Q: What does r²SCAN give for ScAg3Au (Cm)?
A: The wavelength (dip in reflectance) is 420 nm and the reflectance (dip in reflectance) is 46 %.